DFT results

elementary step BH₂OC(CH₃)(CHC(CH₃)(O))* → BHOC(CH₃)(CHC(CH₃)(O))* + H* over the Rh(100) slab by rev-vdW-DF2 -> transition-state B–H bond length for the bond being broken 1.64 Å, ν‡ (magnitude of the imaginary frequency, fixed slab) 219 1/cm, Bader charge on the adsorbate in the transition state (net) -0.57 e, zero-point vibrational energy correction to the forward reaction barrier -0.14 eV
BH₃* dissociating to BH₂* + H* on Ru(0001) at 3.1 Me-amd/nm², 1.59 nm² cell, Me-amd: N,N'-dimethylacetamidinate by rev-vdW-DF2 -> transition-state B–H bond length for the bond being broken 2.09 Å, ν‡ (magnitude of the imaginary frequency, fixed slab) 326 1/cm, Bader charge on the adsorbate in the transition state (net) -0.33 e, zero-point vibrational energy correction to the forward reaction barrier -0.08 eV